Relaxed structures from a DFT study of Al(CH3)Cl adsorbed on Al/Rh-terminated RhAl(110) precovered with 5.9 Al(CH3) per nm²

They can include metastable forms and reference structures, such as a clean host or a free molecule. Learned potentials proposed many of the starting structures, and made any amorphous part.

A slab (Al39C7ClH21Rh32), relaxed in rev-vdW-DF2 with the first 32 atoms held:
100
Lattice="10.3569 0 0 -3.4523 9.7646 0 0 0 25" pbc="T T F"
Rh 0.863 1.221 6
Al 3.452 1.221 6
Rh 6.042 1.221 6
Al 8.631 1.221 6
Al 0 3.662 6
Rh 2.589 3.662 6
Al 5.178 3.662 6
Rh 7.768 3.662 6
Rh -0.863 6.103 6
Al 1.726 6.103 6
Rh 4.315 6.103 6
Al 6.905 6.103 6
Al -1.726 8.544 6
Rh 0.863 8.544 6
Al 3.452 8.544 6
Rh 6.042 8.544 6
Al 0 0 8.114
Rh 2.589 0 8.114
Al 5.178 0 8.114
Rh 7.768 0 8.114
Rh -0.863 2.441 8.114
Al 1.726 2.441 8.114
Rh 4.315 2.441 8.114
Al 6.905 2.441 8.114
Al -1.726 4.882 8.114
Rh 0.863 4.882 8.114
Al 3.452 4.882 8.114
Rh 6.042 4.882 8.114
Rh -2.589 7.324 8.114
Al 0 7.324 8.114
Rh 2.589 7.324 8.114
Al 5.179 7.324 8.114
Rh 0.861 1.219 10.244
Al 3.449 1.216 10.215
Rh 6.065 1.202 10.212
Al 8.628 1.223 10.225
Rh 7.794 3.645 10.212
Al 0.006 3.667 10.227
Rh 2.576 3.682 10.218
Al 5.173 3.665 10.201
Rh -0.866 6.111 10.24
Al 1.73 6.1 10.235
Rh 4.291 6.108 10.217
Al 6.908 6.107 10.214
Al -1.726 8.544 10.246
Rh 0.855 8.544 10.24
Al 3.449 8.537 10.227
Rh 6.043 8.546 10.243
Al 10.337 0.014 12.326
Rh 4.291 2.404 12.268
Al 1.746 2.453 12.307
Al 6.812 2.506 12.328
Al -1.723 4.879 12.324
Rh 6.068 4.917 12.266
Al 5.175 7.299 12.304
Al 1.731 9.762 12.326
Rh 7.76 0.012 12.436
Rh 9.48 2.444 12.439
Rh 0.875 4.889 12.423
Al 0.001 7.323 12.352
Rh 2.589 7.31 12.423
Al 3.528 4.829 12.514
Rh -2.589 7.331 12.476
Rh -0.87 9.761 12.473
Al 3.608 1.393 14.319
Al 6.793 5.893 14.318
Al 8.388 1.391 14.364
Al 0.09 3.616 14.36
Al 3.538 8.469 14.358
Al -1.867 8.644 14.405
Al 1.734 6.098 14.49
Cl 3.417 4.904 15.425
H -0.4 6.558 15.916
C 0.656 6.873 15.976
H 0.675 7.976 15.952
C 7.837 1.774 16.217
C 3.829 1.458 16.269
C 0.258 3.511 16.326
C 6.798 5.643 16.267
C 3.737 8.339 16.319
C -2.367 9.031 16.273
H 0.777 0.323 16.352
H 6.799 1.445 16.372
H 7.88 2.855 16.41
H 4.577 2.221 16.534
H 6.453 4.625 16.507
H 7.152 8.406 16.614
H 4.73 8.693 16.637
H 4.149 0.491 16.691
H 0.176 2.474 16.685
H 1.222 3.915 16.663
H 7.789 5.799 16.721
H 3.613 7.304 16.666
H 2.886 1.739 16.765
H -0.541 4.087 16.819
H 6.095 6.34 16.75
H 2.991 8.962 16.838
H 8.458 1.277 16.977
H 1.026 6.567 16.968
H -1.532 8.885 16.974

A slab (Al39C7ClH21Rh32), relaxed in rev-vdW-DF2 with the first 32 atoms held:
100
Lattice="10.3569 0 0 -3.4523 9.7646 0 0 0 25" pbc="T T F"
Rh 0.863 1.221 6
Al 3.452 1.221 6
Rh 6.042 1.221 6
Al 8.631 1.221 6
Al 0 3.662 6
Rh 2.589 3.662 6
Al 5.178 3.662 6
Rh 7.768 3.662 6
Rh -0.863 6.103 6
Al 1.726 6.103 6
Rh 4.315 6.103 6
Al 6.905 6.103 6
Al -1.726 8.544 6
Rh 0.863 8.544 6
Al 3.452 8.544 6
Rh 6.042 8.544 6
Al 0 0 8.114
Rh 2.589 0 8.114
Al 5.178 0 8.114
Rh 7.768 0 8.114
Rh -0.863 2.441 8.114
Al 1.726 2.441 8.114
Rh 4.315 2.441 8.114
Al 6.905 2.441 8.114
Al -1.726 4.882 8.114
Rh 0.863 4.882 8.114
Al 3.452 4.882 8.114
Rh 6.042 4.882 8.114
Rh -2.589 7.324 8.114
Al 0 7.324 8.114
Rh 2.589 7.324 8.114
Al 5.179 7.324 8.114
Rh 0.861 1.219 10.243
Al 3.449 1.216 10.214
Rh 6.066 1.202 10.212
Al 8.628 1.223 10.225
Rh 7.793 3.646 10.212
Al 0.006 3.668 10.227
Rh 2.576 3.683 10.217
Al 5.174 3.666 10.201
Rh -0.866 6.111 10.24
Al 1.729 6.101 10.235
Rh 4.292 6.108 10.218
Al 6.907 6.108 10.215
Al -1.727 8.545 10.247
Rh 0.854 8.544 10.241
Al 3.449 8.537 10.227
Rh 6.042 8.546 10.244
Al 10.336 0.015 12.327
Rh 4.291 2.405 12.266
Al 1.747 2.453 12.305
Al 6.812 2.507 12.327
Al -1.723 4.879 12.326
Rh 6.068 4.918 12.268
Al 5.174 7.301 12.307
Al 1.729 9.763 12.324
Rh 7.76 0.012 12.438
Rh 9.479 2.445 12.436
Rh 0.875 4.887 12.423
Al 0 7.323 12.352
Rh 2.587 7.31 12.423
Al 3.527 4.83 12.511
Rh -2.588 7.331 12.473
Rh -0.871 9.762 12.476
Al 3.612 1.396 14.318
Al 6.793 5.9 14.319
Al 8.387 1.394 14.364
Al 0.097 3.608 14.358
Al 3.524 8.476 14.36
Al -1.867 8.643 14.406
Al 1.734 6.096 14.491
Cl 3.416 4.909 15.432
H 0.569 7.956 15.9
H -0.387 6.455 15.965
C 0.641 6.856 15.974
C 7.835 1.79 16.214
C 3.845 1.474 16.267
C 0.28 3.468 16.32
C 6.806 5.674 16.27
C 3.676 8.354 16.326
C -2.4 8.985 16.273
H 6.833 1.381 16.407
H 7.79 2.879 16.362
H 6.859 8.92 16.352
H 4.692 2.134 16.511
H 6.33 4.719 16.538
H 1.359 0.22 16.614
H 0.288 2.413 16.639
H 4.023 0.486 16.721
H 2.954 1.908 16.748
H 1.208 3.939 16.671
H 7.825 5.69 16.689
H 3.625 7.31 16.663
H 4.621 8.786 16.689
H -0.563 3.954 16.835
H 6.234 6.476 16.764
H 2.86 8.907 16.817
H 8.513 1.38 16.977
H 1.066 6.63 16.965
H -1.98 8.249 16.975

A slab (Al39C7ClH21Rh32), relaxed in rev-vdW-DF2 with the first 32 atoms held:
100
Lattice="10.3569 0 0 -3.4523 9.7646 0 0 0 25" pbc="T T F"
Rh 0.863 1.221 6
Al 3.452 1.221 6
Rh 6.042 1.221 6
Al 8.631 1.221 6
Al 0 3.662 6
Rh 2.589 3.662 6
Al 5.178 3.662 6
Rh 7.768 3.662 6
Rh -0.863 6.103 6
Al 1.726 6.103 6
Rh 4.315 6.103 6
Al 6.905 6.103 6
Al -1.726 8.544 6
Rh 0.863 8.544 6
Al 3.452 8.544 6
Rh 6.042 8.544 6
Al 0 0 8.114
Rh 2.589 0 8.114
Al 5.178 0 8.114
Rh 7.768 0 8.114
Rh -0.863 2.441 8.114
Al 1.726 2.441 8.114
Rh 4.315 2.441 8.114
Al 6.905 2.441 8.114
Al -1.726 4.882 8.114
Rh 0.863 4.882 8.114
Al 3.452 4.882 8.114
Rh 6.042 4.882 8.114
Rh -2.589 7.324 8.114
Al 0 7.324 8.114
Rh 2.589 7.324 8.114
Al 5.179 7.324 8.114
Rh 0.862 1.219 10.243
Al 3.456 1.228 10.227
Rh 6.05 1.221 10.24
Al 8.631 1.22 10.247
Al -0.003 3.657 10.214
Rh 2.613 3.656 10.217
Al 5.175 3.664 10.235
Rh 7.771 3.653 10.241
Rh -0.889 6.119 10.212
Al 1.731 6.1 10.201
Rh 4.328 6.082 10.218
Al 6.899 6.097 10.227
Al -1.723 8.542 10.225
Al 3.456 8.548 10.215
Rh 6.043 8.546 10.244
Rh 0.839 8.563 10.212
Al 5.174 0.002 12.326
Al 1.73 2.465 12.305
Rh 0.837 4.848 12.265
Al 8.627 4.885 12.324
Al 0.093 7.258 12.327
Al 5.159 7.312 12.307
Rh 2.614 7.361 12.268
Al -3.432 9.751 12.328
Al 6.904 2.442 12.352
Rh 4.316 2.454 12.424
Rh 6.029 4.876 12.424
Rh -2.576 7.32 12.438
Rh -0.855 9.752 12.436
Rh 7.774 0.005 12.473
Rh 9.494 2.434 12.476
Al 3.377 4.936 12.512
Al 0.112 3.873 14.318
Al 3.298 8.371 14.319
Al 8.769 1.124 14.406
Al 3.368 1.294 14.359
Al 6.812 6.151 14.36
Al -1.481 8.371 14.364
Al 5.17 3.667 14.492
Cl 3.484 4.851 15.431
H 7.317 3.16 15.884
H 6.181 1.796 16.007
C 6.249 2.897 15.981
C -0.927 7.98 16.214
C 9.266 0.74 16.275
C 3.164 1.418 16.319
C 0.105 4.129 16.266
C 6.636 6.264 16.324
C 3.079 8.312 16.27
H 6.172 9.463 16.344
H -1.011 6.904 16.42
H 0.126 8.269 16.351
H 0.44 5.151 16.502
H 2.363 7.523 16.543
H 2.153 1.104 16.625
H -0.289 1.399 16.636
H 3.327 2.444 16.677
H -0.885 3.967 16.721
H 5.654 5.897 16.653
H 6.755 7.296 16.687
H 2.719 9.271 16.678
H 3.876 0.759 16.839
H 0.815 3.441 16.751
H 7.407 5.655 16.822
H 4.033 8.08 16.77
H 8.416 0.836 16.967
H 5.918 3.264 16.965
H -1.516 8.512 16.976

A slab (Al38C6H18Rh32), relaxed in rev-vdW-DF2 with the first 32 atoms held:
94
Lattice="10.3569 0 0 -3.4523 9.7646 0 0 0 25" pbc="T T F"
Rh 0.863 1.221 6
Al 3.452 1.221 6
Rh 6.042 1.221 6
Al 8.631 1.221 6
Al 0 3.662 6
Rh 2.589 3.662 6
Al 5.178 3.662 6
Rh 7.768 3.662 6
Rh -0.863 6.103 6
Al 1.726 6.103 6
Rh 4.315 6.103 6
Al 6.905 6.103 6
Al -1.726 8.544 6
Rh 0.863 8.544 6
Al 3.452 8.544 6
Rh 6.042 8.544 6
Al 0 0 8.114
Rh 2.589 0 8.114
Al 5.178 0 8.114
Rh 7.768 0 8.114
Rh -0.863 2.441 8.114
Al 1.726 2.441 8.114
Rh 4.315 2.441 8.114
Al 6.905 2.441 8.114
Al -1.726 4.882 8.114
Rh 0.863 4.882 8.114
Al 3.452 4.882 8.114
Rh 6.042 4.882 8.114
Rh -2.589 7.324 8.114
Al 0 7.324 8.114
Rh 2.589 7.324 8.114
Al 5.179 7.324 8.114
Al 3.453 1.221 10.223
Rh 6.069 1.208 10.224
Rh 7.788 3.64 10.224
Al 0.002 3.663 10.224
Rh 2.592 3.667 10.195
Al 5.174 3.665 10.205
Rh -0.882 6.126 10.227
Al 1.729 6.101 10.207
Rh 4.311 6.098 10.195
Al 6.905 6.102 10.223
Al 3.451 8.541 10.224
Rh 0.835 8.554 10.227
Rh 0.861 1.216 10.251
Al 8.63 1.221 10.252
Al -1.724 8.542 10.255
Rh 6.045 8.548 10.251
Al 10.347 0.007 12.344
Rh 4.293 2.427 12.288
Al 1.746 2.457 12.314
Al -1.718 4.88 12.311
Rh 0.862 4.857 12.29
Rh 6.048 4.909 12.288
Rh 2.612 7.333 12.29
Al 5.17 7.3 12.314
Al 1.731 9.758 12.311
Al 6.828 2.495 12.383
Al 0.07 7.274 12.424
Rh 7.761 0.007 12.482
Rh 9.485 2.445 12.482
Al 3.454 4.881 12.482
Rh -2.579 7.321 12.483
Rh -0.857 9.756 12.483
Al 3.622 1.377 14.314
Al 0.163 3.82 14.314
Al 6.814 5.891 14.314
Al 3.356 8.338 14.314
Al 8.526 1.295 14.403
Al -1.789 8.589 14.403
C 3.894 1.563 16.254
C 0.425 3.999 16.257
C 6.729 5.572 16.254
C 3.271 8.031 16.257
C 8.321 1.439 16.357
H 4.797 2.168 16.436
H 6.458 4.519 16.436
H 1.327 4.603 16.447
H 2.999 6.981 16.447
C -2.001 8.739 16.358
H 1.515 0.021 16.692
H 7.353 1.034 16.688
H 3.047 2.089 16.725
H 8.382 2.487 16.689
H -0.427 4.518 16.728
H 5.95 6.196 16.725
H 7.391 8.329 16.693
H 2.499 8.664 16.726
H 4.013 0.599 16.773
H 0.541 3.032 16.77
H 7.677 5.782 16.774
H 4.222 8.242 16.771
H 9.11 0.88 16.887
H -1.209 8.18 16.888
